DFT results

## NH4⁺-assisted W–O cleavage by aqueous HF2⁻ in the WO2(OH)-OWO2OH model of WO3, 3 further explicit waters, etchant at 1 mol/L, its parts already together, a path on which the metal first binds the new group
ωB97M-V/SMD//B3LYP-D4 results
remark: this method missed its lab check; includes the metal's uptake of water; the metal may hold too few waters; forms with a further bridge, which can be much lower, were left out
Gibbs free energy of association of the separated reactants into the reactant complex at 25 °C: -37.7 kJ mol⁻¹
Gibbs free energy change at 25 °C from the separated reactants to transition state 1 (W-F bond-forming step): 6.0 kJ mol⁻¹
relative Gibbs energy of intermediate 1 (bond intact, new group other than H2O on the metal center, 25 °C, separated reactants = 0): -42.5 kJ mol⁻¹
ΔG(TS2, W–F formation + H transfer) vs. separated reactants at 25 °C: -27.6 kJ mol⁻¹
Gibbs energy of the 2nd intermediate with respect to the infinitely separated reactants at 25 °C (bond retained, new group other than water coordinated to the metal): -73.5 kJ mol⁻¹
ΔG(TS3, W–O cleavage) vs. separated reactants at 25 °C: -24.6 kJ mol⁻¹

## dissociative (e,2e) reaction of gas-phase TaF5 leading to neutral TaF4 and the F⁺ ion
CCSD(T)//ωB97X-D3(BJ) results
remark: not checked against measurements
thermochemical onset at 0 K: 23.34 eV

## MoSi2 (I4/mmm), free-standing 1.17 nm thick (001) film, 9 atomic layers, both faces Si-terminated and cut 1.29 Å above the next Mo layer, with 9.7 H atoms/nm² adsorbed in an ordered layer on the top face, 300 K, current along [010]
RPBE on rescaled r²SCAN geometries results
remark: not checked against measurements
G_ball/W: 5.52 G₀/nm
ballistic conductance normalised to cross-sectional area: 0.361 ×10¹⁵ S/m²
area-normalized ballistic conductance relative to bulk: 3.24
conductivity ratio σ/σ_bulk assuming equal, constant relaxation times: 2.06
ballistic conductance relative to the clean film along the same crystal direction: 1.52

## lone platinum adatom on suspended monolayer 1H-MoS2 with one Mo vacancy and its entire first S coordination shell of six atoms also vacant
HSE06+rVV10 on r²SCAN+rVV10 geometries results
remark: the same calculation in r2SCAN+rVV10 missed its lab check; the empty opening is metastable
depth of the deepest binding site below the free-atom energy (positive if bound): 7.25 eV
energy of the lowest-energy site referenced to the adatom on the pristine sheet: -4.36 eV

## the aqueous oxidation of the Si-Si bond of SiH3-SiH3 (a cluster model of silicon) by H2O2 with NH3, 3 further explicit waters, etchant at 1 mol/L, its parts already together, multistep oxidation
r²SCAN-D4/SMD//B3LYP-D4 results
remark: this method missed its lab check
Gibbs free energy of association of the separated reactants into the reactant complex at 25 °C: 31.1 kJ mol⁻¹
Gibbs free energy change at 25 °C from the separated reactants to transition state 1 (Si-O bond-forming step): 54.3 kJ mol⁻¹
G(adduct intermediate) − G(separated reactants) at 25 °C: 48.1 kJ mol⁻¹
G_rel of TS2 (Si–O formation, Si–Si and O–O scission, 25 °C, zero at isolated reactants): 49.0 kJ mol⁻¹
relative free energy of the product complex (PC) at 25 °C, with the sum of the isolated reactants set to zero: -473.4 kJ mol⁻¹

## melt-quenched amorphous InGaZnO4 (quench rate 270 K/ps), Ga atom (bonded to 4 O; 2.55 Å from the defect) at interstitial H (charge -1; as H on metal; nearest metals Zn at 1.6 Å, In at 1.8 Å, Ga at 2.5 Å, Zn at 3.0 Å and In at 3.2 Å)
LAK on r²SCAN geometries results
remark: such values missed their lab check; a learned potential made the glass; usually not the lowest form at this charge
⁷¹Ga C_Q: 18.5 MHz

## bis(1-dimethylamino-2-propoxo)copper adsorbed on α-cristobalite SiO2(101) with 4.9 single silanols per nm², coverage 0.61 per nm², intact
r²SCAN+rVV10 results
shortest adsorbate–surface Cu–H distance: 2.31 Å
shortest O-H···O hydrogen bond length, from surface H to acceptor O: 1.52 Å
largest adsorption-induced change in Cu-O bond length: 0.039 Å
largest adsorption-induced change in C-O bond length: 0.032 Å
largest adsorption-induced change in Cu-N bond length: 0.018 Å

## the reaction CC(O)O* → CO2* + C* on Ir(211)
rev-vdW-DF2 results
remark: this method missed its lab check
energy barrier for the surface reaction from the adsorbed initial state: 1.07 eV

## the gas-phase reaction SiI3N(C(CH3)(NCH(CH3)2))(CH(CH3)2) → SiI2N(C(CH3)(NCH(CH3)2))(CH(CH3)2) + I
a collision-limit estimate on PBE0-D3(BJ) with Lindemann falloff results
remark: not checked against measurements
log10 of the upper-bound first-order rate constant (s⁻¹) at 300 °C under 100 Pa of N2: -5.3

## clean (110) surface of molybdenum, reaction SiH3(NiPr2) → SiH2(NiPr2)* + H* (SiH3(NiPr2) = (diisopropylamino)silane) at a full inhibitor layer of aniline (bound by aniline → C6H6N* + ½ H2; 2.6 per nm²), less one molecule per cell,, 1.54 nm² cell
r²SCAN+rVV10 results
remark: not checked against measurements; from a constrained structure, not a true saddle; the true top may be higher
ETS − E(separated reactants): -3.38 eV
barrier height measured from the adsorbed state: 0.19 eV

## gaseous GaBr2I, name: dibromoiodogallium
CCSD(T)//ωB97X-D3(BJ) results
remark: not checked against measurements
adiabatic IE: 9.86 eV
adiabatic electron affinity: 2.02 eV

## monoclinic P21/c ZrO2 with 3.12% cation-site Ba doping and 1.56% of O sites vacant for charge compensation, stress-free, one quasi-random Zr31BaO63 cell
hybrid DFT (HSE06) results
remark: not checked against measurements
ε∞ (mean): 4.49

## wurtzite Al0.75Sc0.25N with 6.25% Ca on the cation sublattice compensated by V_N on 2.08% of N sites, stress-free, one quasi-random Al33Sc12Ca3N47 cell, uniform polarization reversal through the layered hexagonal structure
r²SCAN+rVV10 results
remark: this method missed its lab check; real films switch at far lower fields
intrinsic coercive field for forward switching, from the steepest slope of the energy path: 16.0 MV/cm
Ec,int from the path's maximum slope, backward direction: 12.1 MV/cm

## Σ17 (410)[001] symmetric tilt grain boundary in bcc Ta
DFT (r2SCAN) results
remark: this method missed its lab check
GB energy: 1.484 J m⁻²
excess volume per area, ΔV/A: 0.18 Å

## asymmetric 68° grain boundary (6 1 -13)/(-6 5 -7) in D022 Al3Ti
PBEsol + Landauer transport results
remark: the same calculation in r2SCAN missed its lab check on pure metals' clean boundaries
specific resistance: 2.39 fΩ m²
R̄ (incident from (6 1 -13) grain): 56.3 %
R̄ (incident from (-6 5 -7) grain): 54.3 %
Landauer conductance divided by cross-sectional area: 0.2318 ×10¹⁵ S/m²

## amorphous InGaZnO_x (In/Ga/Zn molar ratio 3/1/2), O atom (bonded to 2 In and 2 Zn; 3.08 Å from the defect) at an O vacancy holding one H (charge +1; as H on metal; the missing O was bonded to 1 In, 1 Ga and 2 Zn; nearest metals Zn at 2.0 Å, Zn at 2.0 Å, In at 2.5 Å, Ga at 2.9 Å and Ga at 3.2 Å)
LAK on r²SCAN geometries results
remark: such values missed their lab check; a learned potential made the glass; the sign means little, as η is near 1
¹⁷O quadrupole coupling C_Q (eQV_zz/h): -1.34 MHz

## Ta(CH3)3Cl2* + NH3* formation from Ta(CH3)3(NH3)Cl2* on the (10-11) plane of ε-TaN with a terminating N layer
r²SCAN+rVV10//rev-vdW-DF2 results
remark: this method puts whole depositions too far uphill
ΔEr (each adsorbed species calculated separately): -1.11 eV

## clean (110) surface of tungsten, reaction Hf(NMe2)4 → C8H23HfN4* + H* (by C-H scission; Hf(NMe2)4 = tetrakis(dimethylamido)hafnium) at a full inhibitor layer of pyridine (bound by pyridine → C5H4N* + ½ H2; 4.7 per nm²), less one molecule per cell,, 1.48 nm² cell, gas at 10 Pa
transition-state theory on optB88-vdW//r²SCAN+rVV10 results
remark: not checked against measurements; the inhibitors move aside, over an unknown barrier; with estimated vibrations
Arrhenius activation energy at 250 °C, relative to the adsorbed state: 1.44 eV
log10 of the rate constant from the adsorbed state in s⁻¹ at 250 °C: -5.3
log10(k_rev/s⁻¹) at 250 °C: 9.7
log10 of the fraction of impinging molecules that react at 250 °C: -15.6

## complex formed by TiBr4 and SiH3N(CH3)2 in the gas phase before they exchange ligands to produce Ti(N(CH3)2)Br3 and SiH3Br, singlet
ωB97X-D3(BJ) results
silicon–bromine distance for the bond that the reaction forms: 3.25 Å
Si-Br Mayer bond order (bond formed by the reaction): 0.06

## Ba/Nb co-doped tetragonal HfO2 (P42/nmc) with 3.12% Ba and 6.25% Nb on the cation sites, stress-free, one quasi-random Hf29Nb2BaO64 cell
DFT-LDA results
remark: not checked against measurements; the tetragonal cell is distorted, and is tetragonal only on average
pseudocubic short-axis length: 5.048 Å
middle pseudocubic lattice parameter: 5.050 Å
length of the longest pseudocubic cell edge: 5.106 Å

## the gas-phase abstraction Al(CH3)3 + H → Al(CH2)(CH3)2 + H2
ωB97M-V//ωB97X-D3(BJ) results
ΔHr(T = 298 K): -20.5 kJ mol⁻¹
Gibbs free energy of reaction at 100 °C and 1 bar: -30.1 kJ mol⁻¹
Gibbs free energy of reaction at 200 °C and 1 bar: -33.2 kJ mol⁻¹
Gibbs free energy of reaction at 300 °C and 1 bar: -36.5 kJ mol⁻¹
Gibbs free energy of reaction at 400 °C and 1 bar: -39.9 kJ mol⁻¹

## niobium metal (Im-3m), free-standing 1.15 nm thick (111) film, 12 atomic layers
PBEsol + non-self-consistent spin-orbit coupling on rescaled r²SCAN geometries results
remark: functionals differ widely on its moments
N(EF): 1.10 states/(eV atom)

## clean (0001) surface of cobalt, bis(ethylcyclopentadienyl)ruthenium adsorbed on a full inhibitor layer of butanal (bound by butanal → C4H7O* + ½ H2; 6.1 per nm²), 1.47 nm² cell, gas at 10 Pa
transition-state theory on r²SCAN+rVV10 results
remark: not checked against measurements; with estimated vibrations
log10 of the equilibrium site occupancy (fraction of sites) by the intact molecule at 250 °C, neglecting reactions: -10.3

## BuSH adsorbed on Si(100)-(2×1), with one OH and one H on each dimer, and every OH on the same side of the row, coverage 0.85 per nm², intact
RPBE-D3//r²SCAN+rVV10 results
remark: not checked against measurements
E_ads (negative for stable adsorption): -0.62 eV